First-principles data

## [WO3(C2H4NO2)2]²⁻ dissolved in water, distorted octahedral, singlet, ligand bound by 2 amine N and 1 carboxyl O; ligand, in any protonation state: glycinate
B3LYP-D4/C-PCM with no outer waters results
bond length from W to the ligand's carboxyl O: 2.186 Å
shortest bond length from W to the ligand's amine N: 2.323 Å
longest bond length from W to the ligand's amine N: 2.397 Å
shortest bond length from W to oxo: 1.770 Å
longest bond length from W to oxo: 1.779 Å